TASK run on interstitial oxygen near the interface between amorphous HfO₂ and the underlying amorphous In₂O₃, inside the amorphous HfO₂ film, 3.4 Å off interface 2, 0 state bonded to 3 hafnium and 1 oxygen, -2 state bonded to 3 hafnium (remark: one site in one model; a metastable level in HSE06; its depth differs with its charge; the same calculation in HSE06 missed its lab check) finished: -1/-2 CTL referenced to the VBM of amorphous In₂O₃ = 1.22 eV